Computed values

Pb4Sn3Se2Te5 (#8), point defect Na_Pb (site 4 of 4), on 1 of 12 sublattice sites
functional: DFT (r2SCAN)
substitution energy: -0.84 eV

CdZn6Se7 (R3m)
functional: hybrid DFT (HSE06)
computed widest gap near the Fermi level: 1.952 eV
computed gap between filled and empty levels: 1.952 eV

WMoNi2 (P4/mmm), Nb substituting for W, 1 in 8
functional: DFT (r2SCAN)
density of states within about 0.4 eV of the Fermi level: 0.894 states/eV per atom

HgIn2PbI4 (#12)
functional: PET-OMat-S+D3(BJ) (machine-learned potential)
elastic Debye temperature: 101.3 K

RuBiO4 (P21/c), (001) surface, 11.0 Å film
functional: DFT (LDA)
density of states within about 0.2 eV of the Fermi level: 0.508 states/eV per atom

SnGe2Se2Te (110) (#36), 5.7-Å-thick slab
functional: DFT-PBEsol
ionization potential: 4.27 eV

MnRuFeGa (#160), point defect Fe_Ga^0, 32-atom host supercell, chemical potentials taken from the elemental phases
functional: DFT (r2SCAN)
remark: doubtful
formation energy: 1.38 eV

K8Na3Tl13 (#166), point defect K_i^0, periodic cell with 24 atoms
functional: DFT (LDA)
remark: doubtful: the average over energy may be far from the value at the Fermi level itself, and can even change the other way
density of states within about 0.4 eV of the Fermi level: 0.376 states/eV per atom

M-yttrium tantalate (110) (#15), 4.7-Å-thick slab
functional: r2SCAN+rVV10
electron affinity: 1.54 eV

Ti2Rh4Ni2B (#139), point defect Hf_Ti, on 1 of 8 sublattice sites
functional: DFT (r2SCAN)
lattice constant a: 5.563 Å
lattice constant c: 7.395 Å
mean distance from the doped site to its 12 nearest neighbours: 2.766 Å
change in volume per atom: 0.853 %

LaCrAs2, thin film exposing the (11-20) face, about 8 Å thick, orientation given in the ordered crystal's axes, with yttrium in place of the outermost lanthanum
functional: DFT-PBEsol
density of states within about 0.2 eV of the Fermi level: 0.562 states/eV per atom
spin polarisation near the Fermi level: 0.34 %
largest spin moment on one atom: 3.257 μB

LiCdPSe4 (100) (#82), 6.2-Å-thick slab
functional: r2SCAN+D3(BJ)
electron affinity: 3.77 eV

Sc5Ir4Pd (#123)
functional: DFT (LDA)
remark: doubtful: it includes the strain energy of another functional's geometry
formation energy: -1.05 eV/atom

high-temperature tetragonal niobium oxyphosphate, point defect Sn_Nb, on 1 of 4 sublattice sites
functional: r2SCAN+SOC
net spin moment of the cell: 0.974 μB
largest spin moment on one atom: 0.609 μB
largest orbital moment on one atom, in size: 0.168 μB

InNiO3 (Pnma), (001) surface, 7.6 Å film
functional: DFT-PBEsol
density of states within about 0.2 eV of the Fermi level: 0.317 states/eV per atom
spin polarisation near the Fermi level: -45.37 %
largest spin moment on one atom: 0.577 μB

IrRhAl4, thin film exposing the (010) face, about 7 Å thick, orientation given in the ordered crystal's axes, with nickel in place of the outermost aluminum
functional: DFT-PBEsol
magnetic moment: 0.15 μB/atom

Ca4SbTe2Br (Cccm)
functional: DFT-PBEsol
onset of strong absorption (10 per μm): 1.971 eV
reflectance at 589 nm: 31.61 %
refractive index at 589 nm: 3.439
extinction coefficient at 589 nm: 0.640
refractive index at 193 nm: 1.438
extinction coefficient at 193 nm: 1.897

SrH12O6Cl2 (#150), point defect Se_Cl, on 1 of 4 sublattice sites
functional: DFT-PBEsol
substitution energy: 3.17 eV

IrCo4Al5 (#123)
functional: DFT (LDA)
computed band gap: 0.00 eV

iron disilicide (#123), point defect Ir_Si, on 1 of 16 sublattice sites
functional: TASK
density of states within about 0.4 eV of the Fermi level: 0.316 states/eV per atom

hcp titanium, point defect Ni_Ti, on 1 of 36 sublattice sites
functional: DFT (r2SCAN)
density of states within about 0.4 eV of the Fermi level: 1.158 states/eV per atom

SrCa2Cu9 (#12)
functional: DFT (r2SCAN)
lattice constant a: 9.068 Å
lattice constant b: 5.232 Å
lattice constant c: 8.798 Å

vanadium disulfide (#64)
functional: mBEEF
density of states within about 0.4 eV of the Fermi level: 0.267 states/eV per atom
spin polarisation near the Fermi level: -45.69 %
largest spin moment on one atom: 1.098 μB

HfZrAs2S2 (#5), point defect V_Hf^0, 30-atom host supercell, chemical potentials taken from the elemental phases
functional: optB88-vdW
remark: doubtful: it includes the strain energy of another functional's geometry
formation energy: 5.70 eV

lutetium oxyselenide (#194)
functional: r2SCAN+D3(BJ)
hole mass (harmonic mean over directions): 0.668 m_e

Sr2AsI (R-3m), (11-20) surface, 13.7 Å film
functional: PBEsol+D3
ionization potential: 3.18 eV

AgSnInSe3 (010) (#63), 13.4-Å-thick slab
functional: DFT (r2SCAN)
mean distance to the nearest neighbour: 2.629 Å
distance between the film's outermost nuclei: 12.22 Å
shortest distance between two atoms: 2.502 Å

LaAg9Zn3 (#2)
functional: BEEF-vdW
density of states within about 0.4 eV of the Fermi level: 0.411 states/eV per atom

Y4ScAu5 (#123)
functional: DFT-PBEsol
bulk modulus: 99 GPa

Ta5Cr (110) (#12), 9.1-Å-thick slab
functional: MACE-MPA-0 (machine-learned potential)
surface energy: 2.67 J/m2

ZrPt3Se5Te3 (P3m1), neutral Se vacancy (site 3 of 5), 36-atom cell
functional: rVV10
density of states within about 0.4 eV of the Fermi level: 0.423 states/eV per atom

La2ScPt4Al3 (P-4m2), neutral Pt vacancy (site 1 of 3), 30-atom cell, from the pure elements
functional: PET-OMAD-S (machine-learned potential)
formation energy: 1.94 eV